First-principles data

With r2SCAN+rVV10, we obtain for NiPSe4 (C2/m, monoclinic) a reflectance (λ = 450 nm) of 40 %, a reflectance (λ = 550 nm) of 39 %, a reflectance (λ = 633 nm) of 40 % and a reflectance (λ = 650 nm) of 41 %.
With DFT-r2SCAN, we obtain for C14 Laves phase Na2Ba (P63/mmc, hexagonal) a reflectance (λ = 450 nm) of 63 %, a reflectance (λ = 550 nm) of 76 %, a reflectance (λ = 633 nm) of 76 % and a reflectance (λ = 650 nm) of 76 %.
With DFT-r2SCAN, we obtain for ScNb2C3 (Pnma, orthorhombic) a reflectance (λ = 450 nm) of 43 %, a reflectance (λ = 550 nm) of 41 %, a reflectance (λ = 633 nm) of 41 % and a reflectance (λ = 650 nm) of 41 %.
With DFT-r2SCAN, we obtain for LaNi4P2 (P42/mnm, tetragonal) a reflectance (λ = 450 nm) of 39 %, a reflectance (λ = 550 nm) of 47 %, a reflectance (λ = 633 nm) of 52 % and a reflectance (λ = 650 nm) of 52 %.